DFT results

crystal & space group & functional & energy of formation [eV/atom] \\
\hline
strontium magnesium iridium oxide (Sr24MgIr7O48) & No. 2 & HSE06 & -2.0 \\